Simulation summary

CH3N(CH)CH(ads) on RuAl(110) with Al/Ru termination by optB88-vdW//rev-vdW-DF2 (remark: the same calculation in rev-vdW-DF2 missed its lab check) -> formation energy (against CH4(g), NH3(g) and H2(g)) 3.11 eV
OOH(ad) on an Ir(111) slab preloaded with 3.1 acac ligands per nm², 1.61 nm² cell, acac: acetylacetonate by rev-vdW-DF2 (remark: this method missed its lab check on clean surfaces; the layer rearranges into a lower form than its reference; an adsorbed state may be short-lived; the layer has a lower arrangement that the search missed; the search may have missed a lower arrangement of the layer) -> formation energy (against H2O(g) and H2(g)) 3.55 eV
COOH adsorbate on a Si/Ti-terminated (131) slab of C54-type TiSi2 (bulk axes a < b < c) by rev-vdW-DF2 (remark: this method missed its lab check) -> formation energy (against H2O(g), CH4(g) and H2(g)) 0.62 eV
Ni(cyclo-CCHCHCHCH)(CH2CHCH2) adsorbed on the Al termination of NiAl(100) by rev-vdW-DF2 (remark: this method missed its lab check; an adsorbate's ring lies on the surface, and has nearly left its metal) -> formation energy (against Ni(s), CH4(g) and H2(g)) 6.10 eV
Zr(cyclo[CCHCHCHCH])(CH3)2Cp adsorbed on Al-terminated D023-ZrAl3(110) by RPBE//rev-vdW-DF2 (remark: the same calculation in rev-vdW-DF2 missed its lab check) -> formation energy (against Zr(s), CH4(g) and H2(g)) 12.92 eV
interstitial O near the Ge(001)/Al2O3 interface, 1.5 Å into the Ge from interface 2, the lower (001) face of Ge against Al2O3, bonded to 2 Ge at charge 0, bonded to 1 Al + 2 Ge at charge -2, Fermi level at the VBM of Ge, against O2 molecules by HISS (remark: one site in one model; not converged with the cell's size; not checked against measurements) -> formation energy (charge 0) -2.49 eV, formation energy (charge -1) -0.91 eV
interstitial H near the Ge(111)/GeO2 interface, 1.5 Å into the amorphous GeO2 from interface 1, bonded to 1 O at charge +1, bonded to 1 O at charge -1, Fermi level at the VBM of Ge, against H2 molecules by DFT-r2SCAN (remark: one site in one model; not checked against measurements) -> formation energy (charge +1) 0.00 eV
substitutional hydrogen on an oxygen site, H_O, in amorphous indium gallium tin oxide (In:Ga:Sn = 4:1:1), averaged over sites, Fermi level at E_C, chemical potentials from ½O2 and ½H2 by HSE06 (relaxed in HSE06) (remark: a learned potential made the glass; not checked against measurements; some of its traps are shallow in r2SCAN, and may ionise in a larger cell; at some sites another trap is over 1 eV lower) -> formation energy (charge -1) 4.52 eV